First-principles data

hexagonal Mg3NiPd2Ga3 [P-62m]
functional: HSE06
remark: doubtful: it includes the strain energy of another functional's geometry
excess enthalpy over a mechanical mixture of P-62m MgPdGa and P-62m MgNiGa: -25.46 meV/atom